1. In3PAsSb in Cm, #8, ε_[100] = +1.5%, uniaxial: PBEsol energy relative to the unstrained cell 1.470 meV/atom, uniaxial stress, positive in tension 1.245 GPa